Calculated properties

bare RuAl(110) surface, surface Ru atom (bonded to 6 Al and 4 Ru, and to C and Si of the adsorbate; 0.3 Å above the adsorbate-free surface's top heavy atom) beside reacted SiMe3F (split into C2H6FSi (on Ru) and CH3 (on Ru)), adsorption density 1.00 nm⁻² by RPBE ΔSCF on r²SCAN+rVV10 geometries (remark: its lab check passed, but had no case like this; other products may be lower) => Ru 3d5/2 chemical shift referenced to the substrate's own Ru 3d5/2 line 0.45 eV